ordered Mg0.5Cd0.5SnAs2 (I-4), Li_Mg, in the growth that favours it most; r2SCAN+rVV10 with HSE06 band edges; charge-state 0 formation energy (EF at the VB maximum) 0.95 eV; charge-state -1 formation energy (EF at the VB maximum) 0.97 eV
RhZnF5 (C2/c), Zn_Rh, in the growth that favours it most; r2SCAN with HSE06 band edges (remark: further charges may be stable); charge-state 0 formation energy (EF at the VB maximum) -0.06 eV; charge-state -1 formation energy (EF at the VB maximum) 1.05 eV
ordered Cd0.2Zn0.8Se0.8S0.2 (Imm2), Li_Zn, site 4d at 0 0.4 0.02, in the growth that favours it most; r2SCAN with HSE06 band edges; charge-state 0 formation energy (EF at the VB maximum) 1.16 eV; charge-state -1 formation energy (EF at the VB maximum) 1.24 eV
Ca5Ge3O11 (P-1), Pm_Ca, site 2i at 0.29 0.7 0.0, in the growth that favours it most; r2SCAN with HSE06 band edges (remark: further charges may be stable); charge-state +1 formation energy (EF at the VB maximum) -3.52 eV; charge-state -1 formation energy (EF at the VB maximum) 4.54 eV